Compound, Symmetry, Theory, Remark, Formation energy [eV per atom]
Ba2GeO4, #40, vdW-DF-cx, -, -2.7
CdPbAs2, #115, DFT (PBEsol), -, 0.1
Au2ZnSnSe3S, #8, PET-MAD-S 1.6 (machine-learned potential), -, -0.3
HfSH2, #160, DFT (PBEsol), -, -1.0
ZrMoN, #129, DFT-LDA, doubtful: it includes the strain energy of another functional's geometry, -1.4
Hf3S2SeTe3, #146, mBEEF, doubtful: it includes the strain energy of another functional's geometry, -1.2
CaZn2WO6, #146, hybrid DFT (HSE06), -, -2.1
SrSbAsO6, #149, OFR2, -, -1.9
Ti4VIr3, #139, PET-OMat-S (machine-learned potential), -, -0.8
Na2Cu2TiTe4, #12, DFT-LDA, doubtful: it includes the strain energy of another functional's geometry, -0.5
Sr3ZnN2O, P4/mmm, hybrid DFT (HSE06), -, -1.2
BaSrCuGe, #160, DFT (PBEsol), -, -0.4